Simulation summary

[rVV10] Ge2As2Te5 in P-3m1, (0001) in-plane biaxial strain of +1.2% (remark: doubtful: the gap is so narrow that the bands may be inverted): CBM effective mass = 0.07 m_e
[PBE] Ta3Nb3Ga4 in Amm2: cell volume per atom = 17 Å3/atom